compound & symmetry & case & theory & remark & result \\
\hline
K2VCl3F & Immm & (010) surface, 4.9 Å film & LDA+U & not the ground state & electron affinity 1.87 eV \\
manganese iron zinc nitride (MnFe2ZnN) & No. 123 & - & r²SCAN & - & elastic constant C13 78.64 GPa; elastic constant C33 305.9 GPa; elastic constant C44 31.08 GPa; largest spin moment on one atom 3.227 μB; Poisson's ratio (Hill average) 0.342; longitudinal speed of sound in a polycrystal 5.984 km/s \\